Calculations on a free-standing (011) slab of polar orthorhombic (Pca21) Hf0.5Zr0.5O2 with 12 cation layers (polar axis c, Hf and Zr in alternate planes, 1×2 cell, with 1 × (O²⁻ added on the positive face and O²⁻ taken off on the negative face) per 75 Å² cell) with r²SCAN+rVV10 (remark: not checked against measurements) yield an average net cation charge from Bader analysis in cation layer 7, counted from the face with positive bound charge of 2.67 e, an average net cation charge from Bader analysis in cation layer 8, counted from the face with positive bound charge of 2.67 e, an average net cation charge from Bader analysis in cation layer 9, counted from the face with positive bound charge of 2.67 e, an average net cation charge from Bader analysis in cation layer 10, counted from the face with positive bound charge of 2.66 e, an average net cation charge from Bader analysis in cation layer 11, counted from the face with positive bound charge of 2.66 e and an average net cation charge from Bader analysis in cation layer 12, counted from the face with positive bound charge of 2.60 e.